Computed values

1. the aqueous conversion of [Ge(HPO4)(OH)3]⁻ (tetrahedral, singlet, ligand bound by 1 phosphoryl O, protonated at phosphoryl O) to [Ge(H2PO4)(OH)4(H2O)]⁻ (octahedral, singlet, ligand bound by 1 phosphoryl O, protonated at phosphoryl O ×2), balanced by liquid water; ligand, in any protonation state: phosphate: PBE0-D3(BJ)/SMD//B3LYP-D4 with no outer waters (remark: not checked against measurements) standard-state Gibbs free energy change (25 °C) 36.0 kJ mol⁻¹
2. the aqueous conversion of [La(NH3)(OH)(H2O)7]²⁺ (tricapped trigonal prismatic, singlet) to [La(NH3)(OH)(H2O)6]²⁺ (square antiprismatic, singlet), balanced by liquid water: LC-ωPBE-D3(BJ)/SMD//B3LYP-D4 with no outer waters (remark: not checked against measurements) standard-state Gibbs free energy change (25 °C) -13.6 kJ mol⁻¹
3. aqueous conversion of [WO2(C2H4NO2)(OH)(H2O)] (distorted octahedral, singlet, ligand bound by 1 amine N and 1 carboxyl O) to [WO2(C2H5NO2)(OH)2] (trigonal bipyramidal, singlet, ligand bound by 1 carboxyl O, protonated at amine N), balanced by liquid water; ligand, in any protonation state: glycinate: ωB97M-V/SMD//B3LYP-D4 with no outer waters (remark: not checked against measurements) standard-state Gibbs free energy change (25 °C) 1.5 kJ mol⁻¹
4. the aqueous conversion of [VO2(C2O4)(H2O)]⁻ (distorted trigonal bipyramidal, singlet, ligand bound by 2 carboxyl O) to [VO(C2O4)(OH)2(H2O)]⁻ (octahedral, singlet, ligand bound by 2 carboxyl O), balanced by liquid water; ligand, in any protonation state: oxalate: PBE0-D3(BJ)/SMD//B3LYP-D4 with no outer waters (remark: not checked against measurements) standard-state Gibbs free energy change (25 °C) 11.1 kJ mol⁻¹
5. the aqueous conversion of [Fe(C2H6NO)(H2O)4]²⁺ (octahedral, sextet, ligand bound by 1 alcohol O and 1 amine N) to [Fe(C2H7NO)(OH)(H2O)4]²⁺ (octahedral, sextet, ligand bound by 1 alcohol O, protonated at amine N), balanced by liquid water; ligand, in any protonation state: ethanolamine: LC-ωPBE-D3(BJ)/SMD//B3LYP-D4 with no outer waters (remark: not checked against measurements) standard-state Gibbs free energy change (25 °C) 4.1 kJ mol⁻¹
6. the aqueous conversion of [Sr(H2O)9]²⁺ (tricapped trigonal prismatic, singlet) to [Sr(H2O)7]²⁺ (capped trigonal prismatic, singlet), balanced by liquid water: ωB97M-V/SMD//B3LYP-D4 with no outer waters (remark: not checked against measurements) standard-state Gibbs free energy change (25 °C) 0.8 kJ mol⁻¹
7. aqueous conversion of [La(OH)3(H2O)4] (roughly pentagonal bipyramidal, singlet) to [La(OH)3(H2O)] (tetrahedral, singlet), equation balanced using liquid H2O: ωB97M-V/SMD//B3LYP-D4 with no outer waters (remark: not checked against measurements) standard-state Gibbs free energy change (25 °C) -22.6 kJ mol⁻¹
8. aqueous conversion of [Ag(NO3)(H2O)3] (distorted tetrahedral, singlet, ligand bound by 1 O) to [Ag(NO3)(H2O)2] (seesaw, singlet, ligand bound by 2 O), balanced by liquid water; ligand, in any protonation state: nitrate: PBE0-D3(BJ)/SMD//B3LYP-D4 with no outer waters (remark: not checked against measurements) standard-state Gibbs free energy change (25 °C) -8.4 kJ mol⁻¹
9. aqueous conversion of [Mn(OH)(H2O)5]⁺ (octahedral, sextet) to [Mn(OH)(H2O)3]⁺ (tetrahedral, sextet), equation balanced using liquid H2O: ωB97M-V/SMD//B3LYP-D4 with no outer waters (remark: not checked against measurements) standard-state Gibbs free energy change (25 °C) 22.2 kJ mol⁻¹
10. aqueous conversion of [WO2F2(OH)2]²⁻ (distorted octahedral, singlet) to [WO3F2]²⁻ (trigonal bipyramidal, singlet), equation balanced using liquid H2O: r²SCAN-D4/SMD//B3LYP-D4 with no outer waters (remark: not checked against measurements) standard-state Gibbs free energy change (25 °C) 11.0 kJ mol⁻¹
11. aqueous conversion of [B(HPO4)(OH)2]⁻ (trigonal planar, singlet, ligand bound by 1 phosphoryl O, protonated at phosphoryl O) to [B(HPO4)(OH)2(H2O)]⁻ (tetrahedral, singlet, ligand bound by 1 phosphoryl O, protonated at phosphoryl O), balanced by liquid water; ligand, in any protonation state: phosphate: ωB97M-V/SMD//B3LYP-D4 with no outer waters (remark: not checked against measurements) standard-state Gibbs free energy change (25 °C) 32.3 kJ mol⁻¹
12. the aqueous conversion of [Zn(CHO2)(H2O)5]⁺ (octahedral, singlet, ligand bound by 1 carboxyl O) to [Zn(CHO2)(H2O)4]⁺ (octahedral, singlet, ligand bound by 2 carboxyl O), balanced by liquid water; ligand, in any protonation state: formate: ωB97M-V/SMD//B3LYP-D4 with no outer waters (remark: not checked against measurements) standard-state Gibbs free energy change (25 °C) 2.6 kJ mol⁻¹